First-principles data

Compound & Symmetry & System & Functional & Remark & Quadrupole coupling eQVzz/h of ⁶⁹Ga [MHz] \\
\hline
wurtzite GaN & P6$_{3}$mc & S–Li defect pair ($\mathrm{S_{N}}$–$\mathrm{Li_{Ga}}$), charge +1, spin 1, about Cs symmetry, nucleus: Ga with 4 N at 1.94 to 1.95 Å, 3.53 Å from the atom with the most spin, mean of 2 alike & DD-PBE0 on HSE06 geometries & the sign means little, as η is near 1 & 1.99 \\